Simulation summary

With PBEsol, we obtain for layered LiRhO<sub>2</sub> [R-3m] (remark: doubtful) a harmonic average of the effective mass of holes over crystal directions of 3.671 m₀.